When Cu substituting for Ni in Ni3C in P6322 (1 in 18) is calculated with r2SCAN-L (remark: doubtful: it includes the strain energy of another functional's geometry), the energy of substitution is 0.48 eV.